DFT results

Crystal & System & Functional & Remark & Result \\
\hline
pristine TiN(100) & surface Ti atom (bonded to 5 N, and to S of the adsorbate; level with the adsorbate-free surface's top heavy atom) beside intact adsorbed COS, coverage 0.86 × 10¹⁴ cm⁻² & RPBE ΔSCF on r2SCAN+rVV10 geometries & its lab check passed, but had no case like this & XPS chemical shift of Ti 2p3/2 from the substrate component 0.08 eV \\
clean C54 TiSi2(001) surface & surface Ti atom (bonded to 6 Si, and to O of the adsorbate; level with the adsorbate-free surface's top heavy atom) beside reacted SOCl2 (split into S (on Si and Ti), O (on Si and Ti) and 2 × Cl (on Ti)), coverage 0.64 × 10¹⁴ cm⁻² & r2SCAN ΔSCF on r2SCAN+rVV10 geometries & its lab check passed, but had no case like this; the thin slab distorts; the surface is metastable, as it has a lower form; other products may be lower & XPS chemical shift of Ti 2p3/2 from the substrate component 0.81 eV; Ti 2p3/2 initial-state shift vs. the substrate line 1.11 eV; core-hole screening contribution to the Ti 2p3/2 BE shift relative to the substrate signal -0.30 eV \\
bare anatase TiO2(101) & surface Ti atom (bonded to 5 O, and to N of the adsorbate; 0.8 Å below the adsorbate-free surface's top heavy atom) beside intact adsorbed NF3, coverage 0.86 per nm² & r2SCAN ΔSCF on r2SCAN+rVV10 geometries & its lab check passed, but had no case like this; at best metastable, as a reacted form is lower; less sure for a transition metal in a compound & XPS chemical shift of Ti 2p3/2 from the substrate component -0.08 eV; Ti 2p3/2 initial-state shift vs. the substrate line -0.32 eV; core-hole screening contribution to the Ti 2p3/2 BE shift relative to the substrate signal 0.24 eV \\